| compound | symmetry | case | functional | remark | result |
|---|---|---|---|---|---|
| Ti2O(PO4)2 | P-1 | substitutional Ga impurity at the Ti site (Ga_{Ti}), 2i site, fractional coordinates 0.14, 0.38, 0.31, growth regime where this defect forms most readily | r²SCAN with HSE06 band edges | further charges may be stable | E_form at the VBM (q = +1) 1.55 eV; E_form at the VBM (q = 0) 1.29 eV; E_form at the VBM (q = -1) 2.97 eV |
| Sr2DyNbO6 | P2_1/c | substitutional Mg impurity at the Dy site (Mg_{Dy}), at the allowed chemical potentials that minimize its formation energy | r²SCAN with HSE06 band edges | - | E_form at the VBM (q = +2) -0.65 eV; E_form at the VBM (q = +1) 0.34 eV; E_form at the VBM (q = 0) 1.34 eV; E_form at the VBM (q = -1) 2.42 eV |
| perovskite SrHfS3 | Pnma | (001) surface, ending in 2 S over S, from the bulk band edges | r²SCAN | - | valence band maximum below the vacuum level 6.2 eV |
| ferroelectric orthorhombic HfO2 | - | substitutional Si impurity at the Hf site complexed with a substitutional Sc impurity at the Hf site (Si_{Hf}–Sc_{Hf}) | HSE06 | - | ε(0/-) − Ev 1.19 eV; Ec − ε(0/-) 4.90 eV; ε(-/2-) − Ev 5.02 eV; Ec − ε(-/2-) 1.06 eV; ε(2-/3-) − Ev 5.26 eV; Ec − ε(2-/3-) 0.82 eV |
| Cd4TeSeS2 | I-42m | Cd vacancy | r²SCAN+rVV10 with HSE06 band edges | - | PL FWHM (300 K, hole capture, initial charge -2) 0.25 eV |
| MnPdTeO6 | P-31c | (0001) slab, outermost layer a half layer of Mn, subsurface 3 O, from the bulk band edges | r²SCAN+U | - | valence band maximum below the vacuum level 6.5 eV |
| Li2PtIn | F-43m | (111) slab, outermost layer a half layer of Li, subsurface In and, on the other side, outermost layer a half layer of Li, subsurface Li and Pt | r²SCAN | - | mean surface energy γ 0.94 J m⁻²; mean tensile surface stress τ (in-plane average) 1.0 N/m |
| Cr4AlB6 | Cmmm | (001) surface, ending in half a plane of Cr over AlB6 | r²SCAN | - | mean surface energy γ 3.01 J m⁻²; mean tensile surface stress τ (in-plane average) 0.6 N/m |
| Ba5ZrN4F2 | Amm2 | (100) slab, outermost layer Ba2N, subsurface ZrN2, from the bulk band edges | HSE06 | The ionisation energy lies outside the usual range, so it may be wrong | valence band maximum below the vacuum level 2.0 eV |
| L12 VRh3 | - | (110) slab, outermost layer 2 Rh, subsurface VRh | r²SCAN | - | workfunction 4.2 eV |
| CaF2 | Fm-3m | vacancy of F next to interstitial H | r²SCAN | the atom fills the vacancy | metastable ε(+/0) − Ev 2.48 eV |
| sillenite-type Bi12TiO20 | - | substitutional Nb impurity at the Ti site (Nb_{Ti}) | HSE06 | further charges may be stable | ε(+/0) − Ev 3.53 eV; Ec − ε(+/0) 0.00 eV |
| zinc-blende Si0.5Ge0.5 | - | Ge monovacancy complexed with a substitutional Sb impurity at the Si site (V_{Ge}–Sb_{Si}), ordered alloy | HSE06 | Sb_Si–v_Ge(-2) can rearrange into a lower defect; Sb_Si–v_Ge can rearrange into a lower defect; v_Ge(-3) can rearrange into a lower defect | pair binding energy for Fermi level at the conduction band minimum (energy released on pairing) 1.92 eV |
| ordered RbZnAs0.5P0.5 | P-6m2 | substitutional O impurity at the As site (O_{As}) | r²SCAN+rVV10 with HSE06 band edges | further charges may be stable | ε(+/-) − Ev 1.00 eV; Ec − ε(+/-) 0.18 eV |
| ordered BaHf0.5Ti0.5O3 | P4mm | substitutional Al impurity at the Ti site (Al_{Ti}) | r²SCAN with HSE06 band edges | - | ε(0/-) − Ev 0.92 eV; Ec − ε(0/-) 3.13 eV |
| GaAl3N4 | P-43m | Si on Al's site, in the growth that favours it most | r²SCAN with HSE06 band edges | - | formation energy with the Fermi level at midgap -0.49 eV |
| Ba2Ge | Pnma | (010) slab, outermost layer Ba2Ge, subsurface Ba2Ge, from the bulk band edges | HSE06 | - | electron affinity (EA) 2.0 eV |
| orthorhombic SrSnO3 | Pnma | F on O's site, site 4c at 0.49 0.25 0.57, in the growth that favours it most | r²SCAN with HSE06 band edges | further charges may be stable | E_form at the VBM (q = +1) -2.13 eV; E_form at the VBM (q = 0) 1.38 eV |
| P3-type NaVS2 | - | (01-15) slab, outermost layer Na, subsurface VS2 and Na | r²SCAN | - | workfunction 3.9 eV |
| 4H-SiC | P63mc | S on C's site next to Ti on Si's site | HSE06 | - | spin magnetic moment in the +2 charge state 0 μ_B; spin magnetic moment in the +1 charge state 1 μ_B; spin magnetic moment in the 0 charge state 2 μ_B |
| ordered Hf0.5Zr0.5O2 | Pc | O monovacancy complexed with a substitutional F impurity at the O site (V_{O}–F_{O}), ordered alloy | HSE06 | - | spin magnetic moment in the +3 charge state 0 μ_B; spin magnetic moment in the +2 charge state 1 μ_B; spin magnetic moment in the +1 charge state 0 μ_B; spin magnetic moment in the 0 charge state 1 μ_B; spin magnetic moment in the -3 charge state 0 μ_B |
| Cu3Mo2O9 | P-1 | - | r²SCAN | - | energy above the hull (EAH) 2 meV/atom; E_coh per atom 4.99 eV atom⁻¹; D_calc 4.65 g/cm^3 |
| ScI3 | R-3 | - | r²SCAN+rVV10 with HSE06 band edges | only lower bounds | p-type pinning level above the valence band edge 0.04 eV; n-type doping limit below the CBM -0.70 eV |
| CoNiMnSn | Fm-3m | random-alloy phase | r²SCAN | - | mean magnitude of ms(Co) inside atomic spheres 1.44 μ_B; mean magnitude of ms(Ni) inside atomic spheres 0.47 μ_B; mean magnitude of ms(Mn) inside atomic spheres 3.69 μ_B |